Computed values

With r2SCAN, we obtain for the (100) surface of tetragonal W-Mo compound W₆Mo in I4/mmm, no. 139 (7.9-Å-thick slab) (remark: doubtful: the cells may differ in a second way, such as a distortion that only some of them made, so their differences needn't come from the stated change) an E_surf of 4.30 J m-2. With PBEsol, we obtain for the neutral Zn vacancy in tetragonal Nb-Pd-Zn compound NbPd₅Zn in P4/mmm, no. 123 (28-atom simulation cell) a mean density of states in a window of roughly ±0.4 eV centred on EF of 0.501 states/eV per atom.